Calculations on a surface Pd atom (bonded to 9 Pd, and to Cl of the adsorbate; 0.1 Å above the adsorbate-free surface's top heavy atom; one of 3 alike) beside intact adsorbed HfCl4 on pristine Pd(111) (coverage 0.95 per nm²) with r2SCAN+rVV10 yield a length of the shortest palladium–palladium bond of 2.74 Å, a longest Pd-Pd bond distance of 2.82 Å and a distance from surface Pd to the bonded Cl atom of the adsorbate of 2.43 Å.
Calculations on C on Al's site next to Mg on Al's site in α-Al2O3 in R-3c (in its lowest form at each charge) with HSE06 (remark: not checked against measurements) yield a relaxation volume at charge -1, Fermi level at the top of the valence band of 3.9 Å³ and a relaxation volume of the defect with charge -1, electron chemical potential at the CBM of -4.3 Å³.
Calculations on the reaction Ni(CH2CHCH2)(Cp)* → Ni(Cp)* + CH2CHCH2* on Al/Ni-terminated NiAl(110) precovered with 2.1 CH3CH(CH2)CH3 per nm² (0.94 nm² cell) with r2SCAN+rVV10//rev-vdW-DF2 (remark: the same calculation in rev-vdW-DF2 missed its lab check on clean surfaces' barriers; the path may rise further; only an estimate, as no saddle converged) yield a reaction barrier measured from the adsorbed reactant of 0.65 eV and a transition-state level on the energy profile, with the gas-phase reactant as zero of -0.18 eV.
Calculations on an O atom (bonded to 3 Ga; 2.89 Å from the defect) at an O vacancy holding one H (charge +1; as H on metal; the missing O was bonded to 2 In and 2 Ga; nearest metals Ga at 1.9 Å, Ga at 2.2 Å, In at 2.4 Å, In at 2.4 Å and Zn at 3.5 Å) in amorphous 2:3:1 indium-gallium-zinc oxide with HSE06 on r2SCAN geometries (remark: such values missed their lab check; a learned potential made the glass) yield a ¹⁷O quadrupole coupling constant (C_Q) of 6.56 MHz.
Calculations on substitutional Ti on the B site at a perfect screw dislocation in BN (boron nitride) in F-43m (Burgers vector 1/2⟨110⟩, line along ⟨110⟩, lowest core structure found, one defect per 10.2 Å of line) with HSE06 on r2SCAN geometries (remark: the same calculation in r2SCAN missed its lab check in Si) yield a defect–dislocation binding energy for q = +1, positive for attraction of 2.32 eV and a defect–dislocation binding energy for q = 0, positive for attraction of 2.62 eV.
Calculations on one H2 molecule in a-MgAl2O4 (at one cell's bottleneck, in a ring of 4 Al and 4 O atoms, centred 1.66 Å from the nearest atom of the undisturbed glass, closest contact H to O 1.93 Å) with rev-vdW-DF2 on r2SCAN+rVV10 geometries (remark: not checked against measurements; a learned potential made the glass; bonds of the glass change; a lower path may be missing) yield an activation energy for permeation, from the gas phase to the top of the easiest path through the glass of 2.33 eV and an energy barrier for diffusion along the easiest path through the glass (highest point minus lowest-energy site) of 2.05 eV.
With transition-state theory on rev-vdW-DF2 on r2SCAN+rVV10 geometries, we obtain for one N2 molecule in amorphous Si30B8O72 (borosilicate glass, 4 B : 15 Si) (remark: not checked against measurements; the glass is a bond-switching model; uncertain by an order of magnitude or more; a real film may be far more permeable) a decadic logarithm of the gas permeability coefficient in mol/(m s Pa), low-concentration limit, 200 °C, median of 5 model cells of -24.3, a decadic logarithm of the gas permeability coefficient in mol/(m s Pa), low-concentration limit, 400 °C, median of 5 model cells of -21.3 and a decadic logarithm of the gas permeability coefficient in mol/(m s Pa), low-concentration limit, 900 °C, median of 5 model cells of -18.1.
With DD-r2SCAN, we obtain for substitutional nitrogen on the oxygen site in rutile tin(IV) oxide in P42/mnm (net spin 1 μB at charge +4 and 2 μB at charge +3, in a metastable form at charge +3) (remark: it has rearranged away from the named sites; the same atoms are lower as another defect; one charge is never the lowest (negative U)) an E(4+/3+) - E_VBM of 2.85 eV and an E_CBM - E(4+/3+) of 1.14 eV.
With r²SCAN, we obtain for a Zn atom (bonded to 3 O; to 4 O without the defect; 2.55 Å from the defect) at an O vacancy (charge +2; the missing O was bonded to 4 Zn; nearest metals Zn at 2.1 Å, Zn at 2.6 Å, Zn at 2.7 Å, Zn at 2.8 Å and Zn at 3.4 Å) in gallium zinc oxide (amorphous, 1 Ga per 5 Zn) (remark: such values missed their lab check; a learned potential made the glass) a ⁶⁷Zn quadrupolar coupling constant C_Q of 48.1 MHz and a quadrupole asymmetry parameter η of 0.44.
Calculations on BN in the cubic F-43m structure with 1.56% of the N atoms replaced by S (1.3×10²¹ cm⁻³) (periodic array of neutral dopants, at the undoped r2SCAN lattice, no spin-orbit coupling) with LAK on r2SCAN geometries (remark: not checked against measurements) yield an E_F − E_CBM of the pure host at equal electron concentration with a homogeneous compensating background charge of 0.468 eV.
Calculations on the (11-20) surface of Bi in R-3m (A7 structure, 15.9 Å slab, with a stepped cut in a cell of 7.85 × 8.69 Å at 108°, for the Bi atom 1.73 Å below the outermost atom) with r²SCAN (remark: may depend on the slab's thickness) yield a Bader charge of -0.01 e and a nearest-neighbour Bi-Bi distance of 3.012 Å.
With r²SCAN, we obtain for Ru (elemental ruthenium) in Fm-3m (in shear on (001) along [100], other stresses relaxed) (remark: not checked against measurements; approximate; only a few wavevectors were tested) a soft-phonon-limited theoretical strength (true stress) of 14.5 GPa and an engineering shear strain at the onset of instability of 5.7 %.